[DFT (r2SCAN)] Cu10AlZn3Ga2 (space group Amm2, no. 38) (remark: doubtful: it includes the strain energy of another functional's geometry): mixing energy relative to Cu5Zn2Ga and Cu5Al2Ga in the I4/mmm structure = -1.560 meV per atom